Computed values

crystal; case; theory; remark; average interatomic distance in the bonds that stretch [Å]
hydroxylated α-cristobalite SiO₂(101) (single silanols, 4.9 OH/nm²); "band of the C-C stretch of CH3 bonded to C (mixed with the rock of CH3 bonded to C; the higher in wavenumber of 2 such; 2 modes per cell) at the reacting site after the step O-H* + Hf(OEt)4 → O-Hf(OEt)3* + EtOH, computational cell 1.6 nm² in area"; rev-vdW-DF2; the product may have lower forms; 1.521